crystal & symmetry & theory & ⟨d⟩ from the Hg site to its 6 NNs [Å] \\
\hline
MgHgPbSnTe4 & P2/m & r2SCAN & 3.068 \\